Computed values

r2SCAN+U, with Ce³⁺ and U = 5 eV gives CeHSe (I4$_1$md) (U: 5, valence: 3) a r2SCAN+U bandgap with 4f electrons treated as valence of 2.60 eV.